Simulation summary

Within HSE, RbNaNpCl₆ (space group P3̄1c, no. 163) is found to have a calculated energy band gap of 3.7 eV.

SrCoF₄ (space group P2₁, no. 4) was studied in HSE, where its calculated energy band gap equals 5.2 eV.

Within HSE, In₂HfI₂Br₄ (space group C2/m, no. 12) is found to have a calculated energy band gap of 2.9 eV.

Within r²SCAN, Nb₃V₅ (space group Cmmm, no. 65) is found to have a calculated energy band gap of 0.0 eV.

CsScGeBr₆ (space group P312, no. 149) was studied in HSE, where its calculated energy band gap equals 3.9 eV.

CaY₂Au (space group Cmcm, no. 63) was studied in r²SCAN, where its calculated energy band gap equals 0.0 eV.

Within HSE, SrNiUSe3 (space group Cmcm) is found to have a calculated energy band gap of 1.0 eV.

Ba3Rh7P2 (space group R-3m) was studied in r²SCAN, where its calculated energy band gap equals 0.0 eV.

CrPaTe₄ (space group C2/m, no. 12) was studied in r2SCAN+rVV10, where its calculated energy band gap equals 0.9 eV.

Within HSE, C₇H₄N₂F₂ (space group P1̄, no. 2) is found to have a calculated energy band gap of 4.7 eV.

Within HSE, Ag₂HgSiSe₂S₂ (space group Fmm2, no. 42) is found to have a calculated energy band gap of 1.1 eV.

Ba2YSb2 (space group Ibam) was studied in r2SCAN+rVV10, where its calculated energy band gap equals 0.0 eV.

SrIr₂P₂ (space group P3₂21, no. 154) was studied in GW (G0W0@r2SCAN), where its calculated energy band gap equals 0.5 eV.

Within r2SCAN+rVV10, Tl₃TbTm₂Se₆ (space group C2/m, no. 12) (remark: 4f levels left out) is found to have a calculated energy band gap of 1.4 eV.

Pu₃SnC (space group Pm3̄m, no. 221) was studied in r²SCAN, where its calculated energy band gap equals 0.0 eV.

Ra₂TaMoO₆ (space group Fm3̄m, no. 225) was studied in HSE, where its calculated energy band gap equals 1.8 eV.

InIrSe₃ (space group C2/m, no. 12) was studied in HSE, where its calculated energy band gap equals 1.0 eV.

Within HSE, Ni₄Pd (space group Immm, no. 71) is found to have a calculated energy band gap of 0.0 eV.

Within HSE, C₆H₈ClNO₂ (space group P1̄, no. 2) is found to have a calculated energy band gap of 4.0 eV.

Na₂InVF₈ (space group Cmmm, no. 65) was studied in HSE, where its calculated energy band gap equals 3.7 eV.

Within HSE, KTl₂UBr₆ (space group R3, no. 146) is found to have a calculated energy band gap of 3.0 eV.

SrIrIn₄ (space group Pmma, no. 51) was studied in r²SCAN, where its calculated energy band gap equals 0.0 eV.

Within HSE, Zn₂MnSbO₆ (space group P2₁/m, no. 11) is found to have a calculated energy band gap of 2.3 eV.

Within HSE, Li2HgSnF8 (space group Cmmm) is found to have a calculated energy band gap of 4.8 eV.

US2Cl2 (space group C2/m) was studied in HSE, where its calculated energy band gap equals 2.6 eV.

Within HSE, K₂Pu₂SnS₆ (space group C2/m, no. 12) is found to have a calculated energy band gap of 1.1 eV.

Within HSE, orthorhombic sodium manganese dioxide is found to have a calculated energy band gap of 3.4 eV.

Within r²SCAN, ScFeGe₃ (space group Pbcm, no. 57) is found to have a calculated energy band gap of 0.0 eV.

Within HSE, Cs₄PdGe₂O₇ (space group P1̄, no. 2) is found to have a calculated energy band gap of 4.0 eV.

Within r²SCAN, NbPd6Au (space group P4/mmm) is found to have a calculated energy band gap of 0.0 eV.

Within HSE, Rb₃H₂(BH₄) (space group Cmc2₁, no. 36) is found to have a calculated energy band gap of 4.5 eV.

Within HSE, Cs₂Hg₂Te₂S (space group C2/m, no. 12) is found to have a calculated energy band gap of 1.2 eV.